Computed values

When AgBiSTe (space group No. 129) is calculated with PET-MAD-S 1.6 (machine-learned potential) (remark: doubtful: the cell is unstable against strain in DFT), the elastic constant C11 is 71.51 GPa, the elastic constant C12 is 43.00 GPa, the elastic constant C13 is 29.80 GPa, the elastic constant C33 is 48.40 GPa and the elastic constant C44 is -72.25 GPa.
When Cs4PtO4 (space group No. 87) is calculated with SevenNet-l3i5 (machine-learned potential), the elastic constant C11 is 19.16 GPa, the elastic constant C12 is 11.55 GPa, the elastic constant C13 is 16.94 GPa, the elastic constant C33 is 42.54 GPa and the elastic constant C44 is -0.90 GPa.
When BaAu3Si (space group No. 160) is calculated with PET-OMAD-S (machine-learned potential) (remark: doubtful: the cell is unstable against strain in DFT), the elastic constant C11 is 110.3 GPa, the elastic constant C12 is 104.8 GPa, the elastic constant C13 is 54.19 GPa, the elastic constant C33 is 90.60 GPa and the elastic constant C44 is 2.49 GPa.
We ran EAM (force field) on MgAu2AgAl2 (space group P-3m1) and found that its elastic constant C11 is 144.2 GPa, its elastic constant C12 is 83.37 GPa, its elastic constant C13 is 64.16 GPa, its elastic constant C33 is 142.4 GPa and its elastic constant C44 is 13.11 GPa.
When Sr3PdSn3Bi2 (space group No. 189) is calculated with MACE-MPA-0 (machine-learned potential), the elastic constant C11 is 48.08 GPa, the elastic constant C12 is 49.87 GPa, the elastic constant C13 is 21.44 GPa, the elastic constant C33 is 64.60 GPa and the elastic constant C44 is 14.14 GPa.
We ran DFT-r2SCAN on SrCaSi (space group No. 129) and found that its elastic constant C11 is 69.81 GPa, its elastic constant C12 is 3.17 GPa, its elastic constant C13 is 26.37 GPa, its elastic constant C33 is 63.68 GPa, its Poisson's ratio (Hill average) is 0.250 and its longitudinal speed of sound in a polycrystal is 4.767 km/s.
When Sc3ZnN (space group No. 167) is calculated with MACE-MPA-0 (machine-learned potential), the elastic constant C11 is 188.4 GPa, the elastic constant C12 is 64.17 GPa, the elastic constant C13 is 46.11 GPa, the elastic constant C33 is 194.2 GPa and the elastic constant C44 is -37.80 GPa.
We ran DFT-r2SCAN on CsCl-type neptunium arsenide (space group No. 221) (remark: doubtful) and found that its elastic constant C11 is 116.3 GPa, its elastic constant C12 is 58.44 GPa and its elastic constant C44 is -22.80 GPa.